First-principles data

DFT-PBEsol run on InB2AlP4 (space group Amm2) finished: speed of sound (longitudinal, polycrystalline) = 7.321 km s⁻¹, isotropic aggregate VS = 4.204 km s⁻¹, Debye temperature from elastic constants = 545.0 K
DFT-PBE run on Ti2AlC MAX phase (10-10) surface (space group No. 194), 13.3 Å thick layer finished: electronic density of states near the Fermi level (within about 0.2 eV) = 0.591 states/eV per atom
PET-OMat-S+D3(BJ) (machine-learned potential) run on TlAlPAs (space group No. 156) finished: formation enthalpy = -0.07 eV atom⁻¹
rigid-ion Morse (force field) run on Mg2ZnO3 (001) surface (space group No. 71), 9.0 Å thick layer finished: surface energy = 1.99 J m⁻²